Simulation summary

When the (10-11) surface of Sr2Rh3Ge [R-3m] is calculated with r²SCAN, the surface energy γ is 1.02 J/m^2. When the (100) surface of barium imide (BaNH) [Cmcm] is calculated with r2SCAN+rVV10, the surface energy γ is 0.43 J/m^2. We ran r2SCAN+rVV10 on the (10-11) surface of Mo3B2S9 [P-62m] (remark: may be polar) and found that its surface energy γ is 1.41 J/m^2. We ran r²SCAN on the (001) surface of SrPd2As2 [P4/mmm] and found that its surface energy γ is 0.67 J/m^2. We ran r²SCAN on the (0001) surface of ScTi10As12 [P3m1] and found that its surface energy γ is 0.69 J/m^2. We ran r2SCAN+rVV10 on the (0001) surface of InSnAsO6 [P312] (another cut) (remark: may be polar) and found that its surface energy γ is 2.46 J/m^2. When the (111) surface of ThRh [Cmcm] is calculated with GGA-PBE, the surface energy γ is 1.10 J/m^2. We ran r2SCAN+rVV10 on the (111) surface of PdPt3S4 [P42/m] (remark: may be polar) and found that its surface energy γ is 1.40 J/m^2. When the (001) surface of Ti4Sb2H [I4/mmm] is calculated with r2SCAN+rVV10, the surface energy γ is 1.09 J/m^2. When the (331) surface of TiFeRuSi [F-43m] (nonmagnetic calculation) is calculated with r²SCAN (remark: may be polar), the surface energy γ is 3.09 J/m^2. We ran r2SCAN+rVV10 on the (001) surface of YFeRhSi2 [I-4m2] (nonmagnetic calculation) and found that its surface energy γ is 2.00 J/m^2. When the (001) surface of K5LiSc6Cl12F12 [P21] (alternative slab cut) is calculated with r²SCAN, the surface energy γ is 0.29 J/m^2.